## θ-TaN [P6̄m2, hexagonal], Mo_{Ta}, site fraction 1/18
DFT (r2SCAN) results
ΔE_sub: 1.65 eV

## trigonal Y₃CuGa₂Al₃ [P31m, trigonal], Y_{Al}⁰, simulation box of 27 atoms
hybrid DFT (HSE06) results
DOS near EF (about ±0.4 eV): 0.362 states/eV per atom

## cubic CsTe₂O₆ [Fd3̄m, cubic], V_{Cs}⁰, simulation box of 36 atoms
PBEsol+D3(BJ) results
DOS near EF (about ±0.4 eV): 0.079 states/eV per atom

## orthorhombic In₂CrTeO₈ [Cmmm, orthorhombic]
PBEsol+DMFT results
largest persistent d-electron local moment in the paramagnet: 2.032 μB
highest instantaneous on-site magnetic moment of the d electrons: 2.363 μB

## orthorhombic Sn₃Si₄Ge₇ [Imm2, orthorhombic], Ge_{Si}⁰ (site 1 of 4), simulation box of 28 atoms
DFT (r2SCAN) results
average outward movement of the atoms coordinating the defect site: 0.044 Å
largest displacement of a host atom: 0.045 Å

## NpNi2Si2 [I4/mmm], neutral C interstitial, 40-atom cell
DFT (PBEsol) results
largest displacement of a host atom: 0.533 Å

## orthorhombic Pb₄F₇I [Cmcm, orthorhombic], V_{Pb}⁰ (4-fold site), simulation box of 24 atoms
DFT (PBEsol) results
remark: doubtful: the moment doesn't fit the electron count, so bands are partly filled on this k-mesh
net spin magnetic moment per cell: 1.125 μB
maximum spin magnetic moment on a single atom: 0.393 μB

## trigonal Ba₃Sc₂BiO₉ [P3̄m1, trigonal], Ca_{Ba} (site 2 of 2), site fraction 1/6
r2SCAN+SOC results
DOS near EF (about ±0.4 eV): 0.605 states/eV per atom

## (100)-oriented monoclinic Sr₂AgAl surface [P2₁/m, monoclinic], 11.9 Å slab
DFT (PBEsol) results
surface energy per unit area: 0.55 J/m2

## Ta2RuCoSi2 [R-3m], (11-20) surface, 5.9 Å film
HISS+SOC results
electron work function: 4.65 eV

## tetragonal Ba₃PtO₄ [I4/mmm, tetragonal]
hybrid DFT (HSE06) results
calculated maximum gap around the Fermi energy: 3.112 eV
calculated highest occupied to lowest unoccupied eigenvalue gap: 3.112 eV

## ZrTiN [Pmmn], (100) surface, 9.5 Å film
HISS results
electron work function: 2.76 eV

## rhombohedral CrTi₂ZrN₄ [R3m, rhombohedral]
SevenNet-0 (machine-learned potential) results
compression modulus: 249 GPa

## CaMnF6 [R-3], Cu substituting for Ca, 1 in 4
DFT (r2SCAN) results
cell length a: 5.101 Å
unit cell dimension c: 13.98 Å
mean dopant–neighbour distance over the 6 closest atoms: 2.033 Å
lattice volume change on a per-atom basis: -5.066 %

## hexagonal Mg₂Ni₃In [P6₃/mmc, hexagonal]
MACE-MPA-0 (machine-learned potential) results
remark: without LO-TO splitting
top zone-centre optical mode: 271 cm^-1

## trigonal Cr₂WMoN₄ [P3m1, trigonal]
hybrid DFT (HSE06) results
enthalpy of formation: -0.13 eV atom⁻¹